According to N12, La2AsTe (space group P4/mmm) has an elastic constant C13 of 14.62 GPa, an elastic constant C33 of 157.4 GPa, an elastic constant C44 of 18.47 GPa, a Poisson's ratio (Hill average) of 0.274, a longitudinal speed of sound in a polycrystal of 4.039 km/s and a transverse speed of sound in a polycrystal of 2.255 km/s. At the DFT-PBEsol level, Sr2Ag2CoO2S2 (space group I4/mmm) shows an elastic constant C13 of 63.04 GPa, an elastic constant C33 of 78.97 GPa, an elastic constant C44 of 37.39 GPa, a largest spin moment on one atom of 1.914 μB, a Poisson's ratio (Hill average) of 0.308 and a longitudinal speed of sound in a polycrystal of 4.638 km/s. According to DFT-PBEsol, RbAu3S2 (space group P-3m1) has an elastic constant C13 of 9.70 GPa, an elastic constant C33 of 13.62 GPa, an elastic constant C44 of 7.35 GPa, a Poisson's ratio (Hill average) of 0.310, a longitudinal speed of sound in a polycrystal of 1.698 km/s and a transverse speed of sound in a polycrystal of 0.890 km/s. According to DFT-PBEsol, In4Al2PAs5 (space group P3m1) has an elastic constant C13 of 33.30 GPa, an elastic constant C33 of 126.4 GPa, an elastic constant C44 of 24.49 GPa, a Poisson's ratio (Hill average) of 0.291, a Vickers hardness (empirical estimate) of 4.558 GPa and a longitudinal speed of sound in a polycrystal of 4.565 km/s. At the DFT-PBEsol level, Mg4SnSiO8 (space group P3m1) shows an elastic constant C13 of 61.22 GPa, an elastic constant C33 of 300.8 GPa, an elastic constant C44 of 38.18 GPa, a Poisson's ratio (Hill average) of 0.338, a longitudinal speed of sound in a polycrystal of 6.373 km/s and a transverse speed of sound in a polycrystal of 3.153 km/s. At the DFT-PBEsol level, SrCd2F6 (space group P-31m) shows an elastic constant C13 of 53.65 GPa, an elastic constant C33 of 55.52 GPa, an elastic constant C44 of 30.99 GPa, a Poisson's ratio (Hill average) of 0.359, a longitudinal speed of sound in a polycrystal of 4.244 km/s and a transverse speed of sound in a polycrystal of 1.989 km/s. According to DFT-PBEsol, ZrTiZnIn (space group P4mm) has an elastic constant C13 of 87.69 GPa, an elastic constant C33 of 157.0 GPa, an elastic constant C44 of 80.98 GPa, a Drude plasma energy (mean over directions) of 3.500 eV, a Drude plasma energy (in the basal plane) of 4.031 eV and a Drude plasma energy (along c) of 2.063 eV. According to BLYP+D3(BJ)+SOC, SbAsN6 (space group R3) has an elastic constant C13 of 50.33 GPa, an elastic constant C33 of 353.3 GPa, an elastic constant C44 of 65.00 GPa, a Poisson's ratio (Hill average) of 0.300, a longitudinal speed of sound in a polycrystal of 5.724 km/s and a transverse speed of sound in a polycrystal of 3.058 km/s.